compound  space group  case  method  electron affinity (EA) [eV]
BiVO4  P4/nbm  (100) surface, 8.4 Å film  DFT (PBEsol)  5.60